Computed values

2H-AlN, Ge_Al-Zr_Al associate, charge -1, spin 1/2, about Cs symmetry, nucleus: N with 3 Al at 1.86 to 1.90 Å and 1 Ge at 2.00 Å, 2.95 Å from the atom with the most spin; PBEsol on HSE06 geometries; ¹⁴N isotropic hyperfine coupling constant: 0.25 MHz; nitrogen-14 anisotropic hyperfine parameter (A∥ − a)/2: 0.95 MHz; e²Qq/h (¹⁴N): 0.83 MHz; N↑ − N↓ in the atom's Voronoi cell: 0.027 electrons